| crystal | symmetry | system | functional | result | observed |
|---|---|---|---|---|---|
| triclinic ordered CsSbTe0.5Se1.5 | #1 | - | PET-OMat-S+D3(BJ) (machine-learned potential) | Voigt–Reuss–Hill shear modulus 4.50 GPa; VRH Young's modulus 11.82 GPa; Poisson's ratio (Hill) 0.312; v_L (polycrystal) 1.929 km/s; transverse sound velocity v_t of the polycrystalline aggregate 1.008 km/s; Debye temperature Θ_D from the average sound velocity 97.43 K | - |
| cubic ZrO2 | - | - | PET-OMat-S (machine-learned potential) | Voigt–Reuss–Hill shear modulus 104.5 GPa; VRH Young's modulus 273.1 GPa; elastic stiffness coefficient c11 519.0 GPa; elastic stiffness coefficient c12 93.88 GPa; elastic stiffness coefficient c44 62.12 GPa; Poisson's ratio (Hill) 0.307 | Young's modulus = 200 GPa (cubic, ceramic, 293 K), C11 = 410 GPa (cubic, single crystal, Y2O3-stabilised, 4-20 wt% Y2O3), C12 = 110 GPa (cubic, single crystal), C44 = 60 GPa (cubic, single crystal), Poisson's ratio = 0.31 (cubic, 298 K); ZrO2 (monoclinic, P21/c): shear modulus = 96.3 GPa (polycrystal, 298 K) |
| MgNi5Sn | P4/mmm | on the lattice of MgPd5Sn | PET-OMat-S (machine-learned potential) | Voigt–Reuss–Hill shear modulus 16.66 GPa; VRH Young's modulus 41.59 GPa; elastic stiffness coefficient c11 43.45 GPa; elastic stiffness coefficient c12 8.30 GPa; elastic stiffness coefficient c13 27.98 GPa; elastic stiffness coefficient c33 48.41 GPa | - |
| monoclinic Li2Sn2Se3 | #12 | - | PET-MAD-S 1.6 (machine-learned potential) | Voigt–Reuss–Hill shear modulus 17.48 GPa; VRH Young's modulus 41.99 GPa; Poisson's ratio (Hill) 0.201; v_L (polycrystal) 3.160 km/s; transverse sound velocity v_t of the polycrystalline aggregate 1.933 km/s; Debye temperature Θ_D from the average sound velocity 218.0 K | - |
| orthorhombic La2TaN3O | #71 | - | PBEsol | Voigt–Reuss–Hill shear modulus 96.04 GPa; VRH Young's modulus 246.8 GPa; Poisson's ratio (Hill) 0.285; v_L (polycrystal) 6.161 km/s; transverse sound velocity v_t of the polycrystalline aggregate 3.380 km/s | - |
| orthorhombic Ba2SnOS3 | #71 | - | r²SCAN | Voigt–Reuss–Hill shear modulus 31.54 GPa; VRH Young's modulus 81.12 GPa; Poisson's ratio (Hill) 0.286; v_L (polycrystal) 4.620 km/s; transverse sound velocity v_t of the polycrystalline aggregate 2.529 km/s | - |
| trigonal Hf6GaAs2 | #143 | - | MACE-MPA-0 (machine-learned potential) | Voigt–Reuss–Hill shear modulus 61.79 GPa; VRH Young's modulus 161.1 GPa; elastic stiffness coefficient c11 202.5 GPa; elastic stiffness coefficient c12 98.16 GPa; elastic stiffness coefficient c13 109.3 GPa; elastic stiffness coefficient c33 192.8 GPa | - |
| cubic Ar | #225 | pressure: 4 GPa | rVV10 | Voigt–Reuss–Hill shear modulus 10.00 GPa; VRH Young's modulus 26.65 GPa; elastic stiffness coefficient c11 33.41 GPa; elastic stiffness coefficient c12 23.11 GPa; elastic stiffness coefficient c44 15.55 GPa | Ar (solid, Fm-3m) at ambient pressure: shear modulus = 1 GPa (76.8 K, Hill average of single-crystal elastic constants), Young's modulus = 2.6 GPa (76.8 K, Hill average of single-crystal elastic constants) |
| trigonal ordered Mg0.25Cd0.75Se0.5Te0.5 | #156 | - | PET-OMat-S (machine-learned potential) | Voigt–Reuss–Hill shear modulus 13.77 GPa; VRH Young's modulus 36.98 GPa; elastic stiffness coefficient c11 58.66 GPa; elastic stiffness coefficient c12 32.15 GPa; elastic stiffness coefficient c13 26.04 GPa; elastic stiffness coefficient c33 66.22 GPa | - |
| PbHg3S2Se2 | Fmm2 | - | PET-OMat-S (machine-learned potential) | Voigt–Reuss–Hill shear modulus 6.99 GPa; VRH Young's modulus 19.83 GPa; Poisson's ratio (Hill) 0.417; v_L (polycrystal) 2.670 km/s; transverse sound velocity v_t of the polycrystalline aggregate 1.006 km/s; Debye temperature Θ_D from the average sound velocity 108.2 K | - |
| Zr3NbAl2C2 | P3m1 | on the lattice of Zr3NbIn2C2 | MACE-MPA-0 (machine-learned potential) | Voigt–Reuss–Hill shear modulus 72.01 GPa; VRH Young's modulus 174.2 GPa; elastic stiffness coefficient c11 213.3 GPa; elastic stiffness coefficient c12 62.27 GPa; elastic stiffness coefficient c13 43.41 GPa; elastic stiffness coefficient c33 180.6 GPa | - |
| Li5PTe | P4/mmm | - | MACE-MPA-0 (machine-learned potential) | Voigt–Reuss–Hill shear modulus 27.07 GPa; VRH Young's modulus 66.25 GPa; elastic stiffness coefficient c11 88.94 GPa; elastic stiffness coefficient c12 -1.10 GPa; elastic stiffness coefficient c13 28.78 GPa; elastic stiffness coefficient c33 69.79 GPa | - |